Task: estimate the r²SCAN+rVV10 result for the reaction Si-O + NH3 → Si-NH2 + H-O of one molecule with one Si-O bond in organosilicate glass (SiCOH) with two methyl groups to three Si (modelled as Si27C18O45H54) (at one 1.63 Å bond picked for a low transition state, with the attacked Si bonded to 4 O, and the leaving O to 2 Si at an angle of 126° to the bond, at the transition state) (remark: the glass is a bond-switching model).
Answer: Bader charge on Si at the site of attack 3.22 e, partial charge (Bader) on the leaving O -1.54 e, Bader charge of the nitrogen from the molecule -1.50 e and net atomic charge of the transferred H from Bader analysis 0.57 e

Task: estimate the r²SCAN+rVV10 result for the reaction Si-CH3 + H2O → Si-OH + CH4 of one molecule with one Si-CH3 bond in hydrogenated amorphous SiCN with 39 atomic percent hydrogen (simulated as Si<sub>36</sub>N<sub>22</sub>C<sub>28</sub>H<sub>54</sub>) (pre-reaction complex at one 1.86 Å Si–C bond chosen for a low-energy transition state, attacked Si bonded to 3 N and 1 C, leaving C bonded to 3 H and 1 Si at 109°, 112° and 113° to that bond) (remark: the glass is a bond-switching model).
Answer: Bader charge on Si at the site of attack 3.03 e, partial charge (Bader) on the leaving C -0.72 e, Bader charge of the oxygen from the molecule -1.23 e and net atomic charge of the transferred H from Bader analysis 0.60 e